Simulation summary

Calculations on the band of the symmetric C-H stretch of CH3 bonded to C (3 modes per cell) at the reacting site before the step O-H* + O-Hf(NEtMe)3* → (O)2Hf(NEtMe)2* + HNEtMe (earlier: Hf(NEtMe)4 binds at O-H and loses NEtMe as HNEtMe) on OH-terminated amorphous SiO2 (4.1 OH nm⁻²) (A_cell = 1.5 nm²) with r²SCAN+rVV10 (remark: such values missed their lab check in r2SCAN+rVV10; one small patch, and a learned potential made the glass) yield a harmonic wavenumber of the lowest mode in the band of 2986 cm⁻¹, a highest harmonic normal-mode frequency within the band of 3020 cm⁻¹, a vibrational wavenumber (harmonic, probing field normal to the surface) of 3017 cm⁻¹ and a harmonic frequency ω as probed by a surface-parallel IR field of 3000 cm⁻¹.
Calculations on the band of the Si-H stretch of SiH2 bonded to two Si (4 modes per cell) at the reacting site before the step H* + H* → H2(g) (with one atom from each of two neighbouring top atoms that aren't dimerised (SiH-H and SiH-H); each site atom also has an outer H) on hydrogen-terminated Si(001) 2×1 surface (A_cell = 2.4 nm²) with r²SCAN+rVV10 yield a harmonic wavenumber of the lowest mode in the band of 2160 cm⁻¹, a highest harmonic normal-mode frequency within the band of 2207 cm⁻¹, a vibrational wavenumber (harmonic, probing field normal to the surface) of 2189 cm⁻¹ and a harmonic frequency ω as probed by a surface-parallel IR field of 2169 cm⁻¹.
With r²SCAN+rVV10, we obtain for the band of the scissor of NH2 bonded to Si (3 modes per cell) at the reacting site before the step N-H* + HfCp(NMe2)3 → N-Hf(C5H5)(NMe2)2* + HNMe2 on β-Si3N4(0001) with NH2 and NH coverages of 6.0 and 6.0 nm⁻² (A_cell = 1.5 nm²) (remark: such values missed their lab check in r2SCAN+rVV10) a harmonic wavenumber of the lowest mode in the band of 1524 cm⁻¹, a highest harmonic normal-mode frequency within the band of 1532 cm⁻¹, a vibrational wavenumber (harmonic, probing field normal to the surface) of 1532 cm⁻¹ and a harmonic frequency ω as probed by a surface-parallel IR field of 1525 cm⁻¹.